First-principles data

amorphous SiO2 with 4.1 OH per nm², reaction O-Si(OEt)3* + H2O → O-Si(OH)(OEt)2* + EtOH (co-reactant's ligand exchange; following O-H* + Si(OEt)4 → O-Si(OEt)3* + EtOH; the grafted Si is bonded to one O of the surface), 1.45 nm² cell by ωB97M-V//r2SCAN+rVV10 (remark: not checked against measurements; one patch of a glass that a learned potential made) => adsorption energy before reaction (negative if bound) -0.47 eV, net reaction energy including product desorption, from separated reactants to separated products 0.32 eV, reaction energy from separated reactants to separated products, best site found 0.12 eV, reaction energy excluding product desorption (separated reactants to adsorbed products) 0.01 eV, E_des (product) 0.31 eV
Cl/Si(111), reaction SiCl2(g) + Cl* → SiCl3* (insertion in a surface bond) at a surface Si atom, 1.15 nm² surface cell by rev-vdW-DF2//r2SCAN+rVV10 (remark: not checked against measurements) => adsorption energy before reaction (negative if bound) -0.26 eV, reaction energy relative to the separated reactants -0.62 eV
otherwise H-covered Si(001) with a (2×1) reconstruction, reaction SnH4(g) → SnH3* + H* (dissociative adsorption) at the two atoms of one dimer (bare Ge and bare Ge), 2.36 nm² surface cell by r2SCAN+rVV10 (remark: not checked against measurements) => adsorption energy before reaction (negative if bound) -0.51 eV, reaction energy relative to the separated reactants -2.20 eV
a-Al₂O₃ with 7.2 F/nm², ligand transfer F* + Sn(acac)2 → acac* + SnF(acac), which hands acac to a top Al atom (originally bonded to 2 O and 2 F), 1.11 nm² surface cell by r2SCAN+rVV10 (remark: not checked against measurements; one patch of a glass that a learned potential made; the surface is metastable, as it has a lower form) => adsorption energy before reaction (negative if bound) -2.15 eV, reaction energy ΔE = E(separated products) − E(separated reactants) -0.75 eV, E(adsorbed products) − E(separated reactants) -2.34 eV, reaction energy of the product desorption step 1.59 eV, E_rxn for the most stable form of the surface found, isolated reactants to isolated products -0.94 eV